DFT results

[PET-OMAD-S+D3(BJ) (machine-learned potential)] CsRbSe (space group P4/nmm), (100) surface, 5.7 Å film: surface energy σ = 0.3 J/m²
[PBEsol] AuCu3-type ScIn3 (space group Pm-3m), (111) surface, 12.9 Å film: surface energy σ = 0.7 J/m²
[PBE] Bi-I, (11-20) surface, 6.9 Å film: surface energy σ = 0.4 J/m² [lab value: Bi (phase not stated): mean surface energy = 0.55 J/m² (523 K)]
[optB88-vdW] HfTa2C3 (space group Immm), (010) surface, 4.5 Å film (remark: doubtful: it includes the strain energy of another functional's geometry): surface energy σ = 2.1 J/m²
[PBEsol] GaAlS3 (space group C2/m), (001) surface, 20.3 Å film: surface energy σ = 0.7 J/m²
[r2SCAN+rVV10] NiNbO4 (space group P2/c), (010) surface, 10.9 Å film: surface energy σ = 1.5 J/m²
[PBE] Pt (space group Fm-3m), (001) surface, 21.8 Å film: surface energy σ = 1.9 J/m² [lab value: Pt (Fm-3m): mean surface energy = 2.28 J/m² (at the melting point)]
[r2SCAN] BSbO4 (space group I-4), (100) surface, 9.6 Å film: surface energy σ = 1.3 J/m²
[PET-OMat-S (machine-learned potential)] B20 NiSi (space group P213), (001) surface, 4.5 Å film: surface energy σ = 0.9 J/m²
[PBEsol] Ti2SiGe (space group C2/m), (010) surface, 5.4 Å film: surface energy σ = 1.8 J/m²
[SCAN] IrPtSi2 (space group P2_1/m), (010) surface, 7.1 Å film (remark: doubtful: it includes the strain energy of another functional's geometry): surface energy σ = 2.2 J/m²
[PBEsol+D3(BJ)] rock-salt BaS (space group Fm-3m), (110) surface, 13.7 Å film: surface energy σ = 1.0 J/m²
[PET-OMat-S (machine-learned potential)] HFeSe2 (space group Pnnm), (010) surface, 5.9 Å film: surface energy σ = 0.2 J/m²
[PBE] BaHgPb (space group C2/m), (001) surface, 18.3 Å film (remark: doubtful: it includes the strain energy of another functional's geometry): surface energy σ = 0.4 J/m²
[BLYP] rocksalt MgS (space group Fm-3m), (001) surface, 15.5 Å film: surface energy σ = 0.3 J/m²
[PBEsol] Au3CuSn4 (space group C2/m), (100) surface, 10.8 Å film: surface energy σ = 1.0 J/m²